SrSmFeO4 in I4mm, No. 107 / HSE06 hybrid DFT (remark: 4f moments left out) / net spin moment: 0.0 μB per atom
(CH3NH3)2HgCl4 in Cmce, No. 64 / HSE06+D3 / net spin moment: 0.0 μB per atom
BaTiOF4 in Pca21, No. 29 / HSE06 hybrid DFT / net spin moment: 0.0 μB per atom
MnCoP2 in Pmc21, No. 26 / r2SCAN meta-GGA / net spin moment: 0.0 μB per atom
PdSb2 in Pa-3 / r²SCAN+rVV10 / net spin moment: 0.0 μB per atom
Re3N in P-6m2 / r²SCAN+rVV10 / net spin moment: 0.0 μB per atom
BaPtAs2 in Cmcm, No. 63 / r²SCAN+rVV10 / net spin moment: 0.0 μB per atom
KCrF3 in I4/mcm, No. 140 / r²SCAN+U / net spin moment: 0.0 μB per atom
Zr4Re2N in Fd-3m, No. 227 / r2SCAN meta-GGA / net spin moment: 0.0 μB per atom
Pd2As in Cmc21, No. 36 / r2SCAN meta-GGA / net spin moment: 0.0 μB per atom
CsRb2Ho(PO4)2 in P-3m1 / r2SCAN meta-GGA (remark: 4f moments left out) / net spin moment: 0.0 μB per atom
Pd5CuBi2 in Pmma, No. 51 / r2SCAN meta-GGA / net spin moment: 0.0 μB per atom
Tm3CoSi2 in Pnma, No. 62 / r2SCAN meta-GGA (remark: 4f moments left out) / net spin moment: 0.0 μB per atom
PbTi3N2 in P63/mmc / r2SCAN meta-GGA / net spin moment: 0.0 μB per atom
NbMo5 in Cmmm, No. 65 / rev-vdW-DF2 / net spin moment: 0.0 μB per atom
CuInTeS in I212121, No. 24 / r²SCAN+rVV10 / net spin moment: 0.0 μB per atom